DFT results

| formula | space group | theory | extinction coefficient k of the film at 248 nm | thin-film refractive index (n) at λ = 248 nm |
|---|---|---|---|---|
| O'3-sodium nickelate | C2/m | r²SCAN+U with the gap of HSE06, with independent particles | 1.08 | 2.23 |
| Ti<sub>6</sub>Sc<sub>2</sub>O | P-3m1 | r²SCAN, with independent particles | 2.44 | 1.25 |
| Mg3FeAl3Ge2 | P-62m | r²SCAN, with independent particles | 3.20 | 1.12 |
| Sn<sub>3</sub>Mn | P-1 | r²SCAN, with independent particles | 2.83 | 1.07 |
| MoFe<sub>2</sub>Sr<sub>3</sub>O<sub>9</sub> | C2/m | r²SCAN with the gap of HSE06, with independent particles | 1.29 | 3.13 |
| Ba6Ga3O | Cmc21 | r²SCAN, with independent particles | 1.50 | 1.16 |
| ZnLi<sub>6</sub>Ge<sub>2</sub> | P3m1 | r²SCAN, with independent particles | 2.73 | 1.22 |
| Zn<sub>2</sub>PdCa<sub>3</sub> | Pnma | r²SCAN, with independent particles | 1.32 | 1.23 |
| CsCl-type CoFe | - | r²SCAN, with independent particles | 2.44 | 0.92 |
| BaAg3Cd2 | P6/mmm | r²SCAN, with independent particles | 1.54 | 1.32 |
| ScTe<sub>2</sub> | Immm | r²SCAN+rVV10, with independent particles | 2.16 | 1.54 |
| Sc<sub>3</sub>Ba<sub>4</sub>O<sub>10</sub> | I4/mmm | r²SCAN, with independent particles | 0.03 | 2.26 |
| GeVO4 | Cmmm | r²SCAN+U with the gap of HSE06, with independent particles | 1.17 | 2.73 |
| Fe<sub>5</sub>Si<sub>2</sub>B | I4/mcm | r²SCAN, with independent particles | 1.83 | 2.32 |
| WLuO<sub>4</sub> | P2/c | r²SCAN+U with the gap of HSE06, with independent particles | 0.57 | 2.70 |
| FeCuPr<sub>2</sub>O<sub>6</sub> | P2<sub>1</sub>/c | r²SCAN+U with the gap of HSE06, with independent particles | 0.79 | 2.39 |
| NaV2O4 | Pmmn | r²SCAN+U with the gap of HSE06, with independent particles | 0.31 | 2.48 |
| PdBi | P63/mmc | r²SCAN, with independent particles | 1.87 | 1.34 |
| CdI2-type silicon(IV) sulfide | - | r²SCAN with the gap of HSE06, with independent particles | 0.34 | 3.47 |
| As<sub>3</sub>Te<sub>2</sub> | R-3m | r²SCAN+rVV10, with independent particles | 2.84 | 1.06 |
| AgPd<sub>7</sub> | Fm-3m | r²SCAN, with independent particles | 2.06 | 1.23 |
| GaMn<sub>5</sub> | Cmmm | r²SCAN, with independent particles | 2.79 | 2.04 |
| GaNi<sub>3</sub>Co | R-3m | r²SCAN, with independent particles | 1.74 | 2.02 |
| AlMnFe<sub>2</sub> | I4/mmm | r²SCAN, with independent particles | 2.07 | 1.77 |